Calculations on Ti₄In₂CN (space group P3̄m1) with LDA yield a computed band gap of 0.00 eV.

With r²SCAN, we obtain for magnesium germanium nitride (MgGeN₂) (space group P3m1) a conduction-band effective mass of 0.16 m_e.

With PET-OMAD-S (machine-learned potential), we obtain for Ti2Ru3RhAl2 (space group P4/mmm) (-1% biaxial strain in the (001) plane) an average volume per atom of 13.5 Å³ per atom.

Calculations on CoNi₂Cu₂ (space group R3m) with SevenNet-l3i5 (machine-learned potential) yield an average volume per atom of 11.3 Å³ per atom.

Calculations on CoNiSi4 (space group P4/mmm) (+1% uniaxial strain along [001]) with PET-OMat-S (machine-learned potential) yield an average volume per atom of 13.0 Å³ per atom.

With MACE-MPA-0 (machine-learned potential), we obtain for In₂GaAl₃N₆ (space group Cm) a lowest optical phonon frequency at Γ (imaginary shown as negative) of 91.48 cm-1.

Calculations on FeCoNi₂ (space group F4̄3m) (at a pressure of 6 GPa) with PBE yield a mean density of states in a window of roughly ±0.2 eV centred on EF of 1.101 states/eV per atom, an average vF of 2.209 10⁵ m/s, a spin polarization ratio near the Fermi energy of -69.45 % and a maximum local spin moment of 2.666 μ_B.

With PBEsol, we obtain for Co₃Ni₃PdZn (space group P4mm) a theoretical density of 9.667 g/cc, a mean nearest-neighbour (NN) spacing of 2.466 Å, a cell parameter a of 2.535 Å, a c of 14.02 Å and a mean bond length between the Ni site and its 12 nearest neighbours of 2.488 Å.